Formula & Space group & System & Method & Remark & Result \\
\hline
sodium thallium iodide (Na$_3$TlI$_4$) & Cmmm & Te$_{\mathrm{I}}$ center (next to 5 Na and 1 Tl), 12.5% Te & PBEsol & doubtful: the moment doesn't fit the electron count, so bands are partly filled on this k-mesh & calculated widest band gap in the vicinity of the Fermi level 2.244 eV; calculated E$_{gap}$ (HOMO-LUMO) 0.000 eV \\
La2ZnPtO6 & P21/c & (010) surface, 5.7 Å film & HISS & doubtful: it includes the strain energy of another functional's geometry & γ$_{surf}$ 1.79 J m-2 \\